DFT results

formula & space group & theory & result \\
\hline
LaN$_3$NbZr & P2$_1$/m & DFT (r2SCAN) & mean La Bader volume 17.8 Å³; mean Zr Bader volume 12.0 Å³; mean Nb Bader volume 13.0 Å³; mean N Bader volume 12.6 Å³ \\
C$_3$H$_{11}$AlOSi & C2/c & r²SCAN+rVV10 & mean Al Bader volume 4.5 Å³; mean H Bader volume 8.7 Å³; mean Si Bader volume 4.0 Å³; mean C Bader volume 14.4 Å³; mean O Bader volume 16.2 Å³ \\
Cs3NaMnCl6 & R-3c & r²SCAN+U+rVV10 & mean Cs Bader volume 37.1 Å³; mean Na Bader volume 9.7 Å³; mean Mn Bader volume 11.4 Å³; mean Cl Bader volume 33.6 Å³ \\
Cs$_7$O$_6$Ta & Ibam & r²SCAN+rVV10 & mean Cs Bader volume 36.1 Å³; mean Ta Bader volume 11.9 Å³; mean O Bader volume 19.3 Å³ \\
Au$_4$BiCa$_5$ & P4/mmm & DFT (r2SCAN) & mean Ca Bader volume 14.1 Å³; mean Au Bader volume 33.9 Å³; mean Bi Bader volume 41.9 Å³ \\
N$_7$Si$_4$SrY & P6$_3$mc & DFT (r2SCAN) & mean Sr Bader volume 17.3 Å³; mean Y Bader volume 11.9 Å³; mean Si Bader volume 3.4 Å³; mean N Bader volume 15.9 Å³ \\
DyIrSi$_3$ & I4mm & DFT (r2SCAN) & mean Dy Bader volume 16.0 Å³; mean Ir Bader volume 26.3 Å³; mean Si Bader volume 14.2 Å³ \\
Br$_5$PbTl$_3$ & P4$_1$ & r²SCAN+rVV10 & mean Tl Bader volume 30.2 Å³; mean Pb Bader volume 24.8 Å³; mean Br Bader volume 34.8 Å³ \\
CuGe$_4$O$_{12}$Tb$_2$ & P$\bar{1}$ & r²SCAN+U & mean Tb Bader volume 14.0 Å³; mean Cu Bader volume 10.6 Å³; mean Ge Bader volume 7.8 Å³; mean O Bader volume 15.2 Å³ \\
K$_3$LiO$_8$Pb$_3$ & R$\bar{3}$m & DFT (r2SCAN) & mean K Bader volume 18.8 Å³; mean Li Bader volume 3.4 Å³; mean Pb Bader volume 14.4 Å³; mean O Bader volume 16.1 Å³ \\
CaPtZn4 & F-43m & DFT (r2SCAN) & mean Ca Bader volume 11.9 Å³; mean Pt Bader volume 24.8 Å³; mean Zn Bader volume 14.1 Å³ \\
H$_2$O$_8$P$_2$Zr & I4$_1$cd & DFT (r2SCAN) & mean Zr Bader volume 9.9 Å³; mean H Bader volume 2.2 Å³; mean P Bader volume 2.8 Å³; mean O Bader volume 17.7 Å³ \\
FeGe$_2$Zr & Pbam & DFT (r2SCAN) & mean Zr Bader volume 14.3 Å³; mean Fe Bader volume 12.3 Å³; mean Ge Bader volume 18.5 Å³ \\
Ba$_4$CuRuZn$_2$ & P$\bar{6}$m2 & r²SCAN+rVV10 & mean Ba Bader volume 46.5 Å³; mean Ru Bader volume 30.5 Å³; mean Cu Bader volume 24.8 Å³; mean Zn Bader volume 23.1 Å³ \\
C$_{15}$H$_{14}$FNO$_2$ & P$\bar{1}$ & r²SCAN+rVV10 & mean C Bader volume 10.0 Å³; mean H Bader volume 5.8 Å³; mean O Bader volume 17.7 Å³; mean N Bader volume 13.0 Å³; mean F Bader volume 15.4 Å³ \\
Na$_3$OS$_3$V & Pnma & DFT (r2SCAN) & mean Na Bader volume 9.4 Å³; mean V Bader volume 9.2 Å³; mean O Bader volume 18.4 Å³; mean S Bader volume 37.4 Å³ \\
AgSb$_2$Sn$_2$ & C2/m & r²SCAN+rVV10 & mean Ag Bader volume 20.5 Å³; mean Sn Bader volume 27.6 Å³; mean Sb Bader volume 31.4 Å³ \\
FeNi$_4$Rh & P6/mmm & DFT (r2SCAN) & mean Fe Bader volume 10.3 Å³; mean Ni Bader volume 11.0 Å³; mean Rh Bader volume 15.0 Å³ \\
Br$_4$Cl$_2$K$_2$Zr & C2/m & r²SCAN+rVV10 & mean K Bader volume 22.6 Å³; mean Zr Bader volume 12.1 Å³; mean Br Bader volume 37.9 Å³; mean Cl Bader volume 32.1 Å³ \\
CoPaRbS$_3$ & Cmcm & DFT (r2SCAN) & mean Rb Bader volume 27.3 Å³; mean Co Bader volume 13.2 Å³; mean Pa Bader volume 19.1 Å³; mean S Bader volume 29.0 Å³ \\
Pd$_2$SbSc & I4/mmm & DFT (r2SCAN) & mean Sc Bader volume 10.6 Å³; mean Pd Bader volume 19.1 Å³; mean Sb Bader volume 22.1 Å³ \\
AsAuF$_7$ & Imma & DFT (r2SCAN) & mean Au Bader volume 18.5 Å³; mean As Bader volume 5.1 Å³; mean F Bader volume 14.8 Å³ \\
CsMnZrS3 & Cmcm & r²SCAN+rVV10 & mean Cs Bader volume 34.8 Å³; mean Mn Bader volume 12.4 Å³; mean Zr Bader volume 13.3 Å³; mean S Bader volume 28.9 Å³ \\
InSe$_6$Sn$_5$ & C2/m & r²SCAN+rVV10 & mean In Bader volume 22.2 Å³; mean Sn Bader volume 23.3 Å³; mean Se Bader volume 29.8 Å³ \\